HSE06 run on hematite (ferric oxide), (11-20) surface, 9.4 Å thick film (remark: doubtful: it includes the strain energy of another functional's geometry) finished: surface energy = 2.4 J/m²; vs lab value: Fe2O3 (R-3c): mean surface energy = 1.357 J/m²
HSE06 run on SrBiAs(001) (Cmcm), 4.3 Å thick film (remark: doubtful: it includes the strain energy of another functional's geometry) finished: surface energy = 0.4 J/m²
HSE12s run on MoRuAl(110) (I4mm), 8.3 Å thick film (remark: doubtful: it includes the strain energy of another functional's geometry) finished: surface energy = 2.7 J/m²
HSE06 run on Y6PSe3S2 (C2/m), (010) surface, 5.9 Å film (remark: doubtful: it includes the strain energy of another functional's geometry) finished: surface energy = 1.0 J/m²
mBEEF run on TiPtPdAu(100) (I-4m2), 5.9 Å thick film (remark: doubtful: it includes the strain energy of another functional's geometry) finished: surface energy = 2.0 J/m²
PBEsol run on SrAl2Te4(101) (P4/nbm), 7.7 Å thick film finished: surface energy = 0.5 J/m²
PET-OMat-S (machine-learned potential) run on ThCr2Si2-type NpFe2Ge2(100), 4.0 Å thick film finished: surface energy = 1.0 J/m²
r2SCAN run on La3Cu4P4O2(101) (I4/mmm), 7.9 Å thick film finished: surface energy = 1.0 J/m²
LDA run on V3Ru(110) (Fm-3m), 10.4 Å thick film (remark: doubtful: it includes the strain energy of another functional's geometry) finished: surface energy = 3.2 J/m²
MACE-MPA-0 (machine-learned potential) run on Ti2NiAs (P21/m), (100) surface, 9.3 Å film finished: surface energy = 1.6 J/m²
r2SCAN run on NiTe (R3m), (11-20) surface, 20.7 Å film finished: surface energy = 0.5 J/m²
PBEsol run on LaAlWO6 (P312), (11-20) surface, 7.6 Å film finished: surface energy = 1.3 J/m²
GAM run on RbCaCO3F(11-20) (P-6m2), 12.8 Å thick film (remark: doubtful: it includes the strain energy of another functional's geometry) finished: surface energy = 0.4 J/m²
r²SCAN+rVV10 run on Ti4Fe (I4/m), (100) surface, 3.5 Å film finished: surface energy = 2.5 J/m²
rMS-RPBEl run on Ta2W5(0001) (R-3m), 6.4 Å thick film (remark: doubtful: it includes the strain energy of another functional's geometry) finished: surface energy = 3.7 J/m²
MACE-MPA-0 (machine-learned potential) run on PtPd6Au2(100) (C2/m), 16.7 Å thick film finished: surface energy = 1.5 J/m²
r²SCAN+D3(BJ) run on TiV2C2(11-20) (R-3m), 8.8 Å thick film finished: surface energy = 4.0 J/m²
SevenNet-0 (machine-learned potential) run on MgAgF4(001) (P2_1/c), 5.4 Å thick film finished: surface energy = 0.3 J/m²
PBEsol run on MnGe (manganese monogermanide) (P6/mmm), (10-10) surface, 7.2 Å thick film finished: surface energy = 1.6 J/m²
PBEsol run on Rh2CoSe6(110) (C2/m), 3.6 Å thick film finished: surface energy = 0.9 J/m²
r²SCAN+SOC run on Zr5Te4(001) (I4/m), 7.6 Å thick film (remark: doubtful: it includes the strain energy of another functional's geometry) finished: surface energy = 1.2 J/m²
r2SCAN run on Co6GaAl5 (Cmmm), (010) surface, 6.0 Å film finished: surface energy = 2.5 J/m²
TM run on AlB2-type BaGa2(11-20), 8.7 Å thick film (remark: doubtful: it includes the strain energy of another functional's geometry) finished: surface energy = 0.9 J/m²
r²SCAN+SOC run on hexagonal potassium bismuthide(0001) (P6_3/mmc), 21.7 Å thick film (remark: doubtful: it includes the strain energy of another functional's geometry) finished: surface energy = 0.2 J/m²